DFT results

A sheet of Sb2OTe2 (+1.5% biaxial strain in its plane) was studied in HSE06@PBE, where its ionisation energy equals 5.1 eV.